Computed values

| compound | space group | theory | remark | mixing energy relative to In2Ge2O7 and Al2Ge2O7 in the Fd-3m structure [meV per atom] |
|---|---|---|---|---|
| Al3InGe4O14 | R-3m | hybrid DFT (HSE06) | doubtful: the cell and its end members may not have kept one structure | -0.789 |